2H-MoS2 (space group P63/mmc), interstitial Au by r2SCAN+rVV10 (remark: this charge state isn't settled) => distance from the Au atom to its nearest neighbour, S (charge -1) 2.52 Å
tungstenite (WS₂) (space group P6₃/mmc, no. 194), Au-for-W substitution by DD-RSH-CAM => distance from the Au atom to its nearest neighbour, S (charge +1) 2.35 Å, displacement of the Au atom from the lattice site (charge +1) 0.48 Å, distance from the Au atom to its nearest neighbour, S (charge 0) 2.35 Å, displacement of the Au atom from the lattice site (charge 0) 0.50 Å, distance from the Au atom to its nearest neighbour, S (charge -1) 2.38 Å, displacement of the Au atom from the lattice site (charge -1) 0.62 Å